Calculated properties

Task: estimate the r²SCAN result for GdCdSn2 (P4/mmm).
Answer: electrons per atom (filled shells, Sn 5s) 1.5, band centre from the Fermi level (filled shells, Sn 5s) -7.37 eV, electrons per atom (filled shells, Sn 5p) 2.8 and band centre from the Fermi level (filled shells, Sn 5p) -2.87 eV

Task: estimate the r²SCAN result for Al4Ba2GeZn3 (P-4m2, No. 115).
Answer: plasma frequency 3.70 eV, rms Fermi velocity 6.15 ×10⁵ m/s, resistivity times mean free path 24.1 ×10⁻¹⁶ Ω m², lowest plasma frequency 2.50 eV, highest plasma frequency 4.17 eV and resistivity times mean free path along best axis 19.6 ×10⁻¹⁶ Ω m²

Task: estimate the r²SCAN result for Ag2Ga13 (R-3m, No. 166).
Answer: states at the Fermi level 0.31 per eV per atom

Task: estimate the r²SCAN result for Co3SiY2 (P6_3/mmc, No. 194).
Answer: reflectance (450 nm) 54 %, reflectance (550 nm) 57 %, reflectance (633 nm) 59 % and reflectance (650 nm) 59 %

Q: What does r²SCAN give for Ta3Cr2Ru (P4/mmm)?
A: The elastic constant (C11) is 418 GPa, the elastic constant (C12) is 156 GPa, the elastic constant (C13) is 141 GPa, the elastic constant (C33) is 434 GPa, the elastic constant (C44) is 70.9 GPa and the elastic constant (C66) is 82.9 GPa.

Task: estimate the r²SCAN result for Ti3Nb2In (P4/mmm).
Answer: plasma frequency 3.38 eV, rms Fermi velocity 3.48 ×10⁵ m/s, resistivity times mean free path 16.0 ×10⁻¹⁶ Ω m², lowest plasma frequency 1.84 eV, highest plasma frequency 3.93 eV and resistivity times mean free path along best axis 12.1 ×10⁻¹⁶ Ω m²

Task: estimate the r²SCAN result for Ga2Si2Sr3 (Immm, No. 71).
Answer: plasma frequency 2.48 eV, rms Fermi velocity 4.77 ×10⁵ m/s, resistivity times mean free path 40.0 ×10⁻¹⁶ Ω m², lowest plasma frequency 1.00 eV, highest plasma frequency 3.22 eV and resistivity times mean free path along best axis 23.2 ×10⁻¹⁶ Ω m²

Task: estimate the r²SCAN result for AsNi3S (Pmc2_1, No. 26).
Answer: colour CIELAB (L*) 79, colour CIELAB (a*) -1, colour CIELAB (b*) 8 and colour CIELAB (C*) 8